Computed values

AgCoSSe (Cm) by LDA (remark: doubtful: it includes the strain energy of another functional's geometry) => energy of formation -0.3 eV per atom